DFT results

According to rev-vdW-DF2, CH3CH2CHC adsorbed on Si-terminated HfSi(210) (axes b < c < a) has a shortest bond from adsorbate C to surface Si of 1.89 Å, a shortest bond from adsorbate C to surface Hf of 2.22 Å and a longest C-C bond length within the adsorbate of 1.52 Å.